DFT results

DFT (r2SCAN) run on RbNbO3 [I4/mmm] finished: net magnetization = 0.00 μB per atom
DFT-PBE run on Cs3MoF6 [P-31m] finished: net magnetization = 0.30 μB per atom
r²SCAN+rVV10 run on HgAuI3 [Cc] finished: net magnetization = 0.00 μB per atom
DFT (r2SCAN) run on Cs2CdO2 [I4/mmm] finished: net magnetization = 0.00 μB per atom
DFT (r2SCAN) run on BaTiVF7 [Cc] finished: net magnetization = 0.00 μB per atom
DFT (r2SCAN) run on CsSrF3 [R-3c] finished: net magnetization = 0.00 μB per atom
DFT (r2SCAN) run on α-CrO2H [R-3m] finished: net magnetization = 0.00 μB per atom
r²SCAN+U run on V5Si2O13 [P1] (remark: the magnetic order is undecided) finished: net magnetization = 0.35 μB per atom